Calculated properties

Cr1 In1 S3 (R-3), temperature: 300, mass of: In, mass: 52.0; Boltzmann equation in r²SCAN, with In's mass set to 52; r²SCAN BTE mode-averaged phonon linewidth normalized by frequency at 300 K with mass substitution on one element 1.32 %; relative coherence contribution to the lattice thermal conductivity at 300 K (BTE, r2SCAN, one element's mass changed) 3.67 %; Γ_4ph/Γ_total of heat-carrying phonons at 300 K (r2SCAN, BTE, mass of one element changed) 5.3 %; phonon mean free path at 50% cumulative lattice thermal conductivity at 300 K (BTE, r2SCAN, one element's mass changed) 51.3 nm
Ce2 Nb3 S12 Ta3 (R32), temperature: 300, mass of: Nb, mass: 50.9; Boltzmann equation in r²SCAN, with Nb's mass set to 50.9; r²SCAN BTE mode-averaged phonon linewidth normalized by frequency at 300 K with mass substitution on one element 0.40 %; relative coherence contribution to the lattice thermal conductivity at 300 K (BTE, r2SCAN, one element's mass changed) 1.09 %; Γ_4ph/Γ_total of heat-carrying phonons at 300 K (r2SCAN, BTE, mass of one element changed) 3.8 %; phonon mean free path at 50% cumulative lattice thermal conductivity at 300 K (BTE, r2SCAN, one element's mass changed) 66.0 nm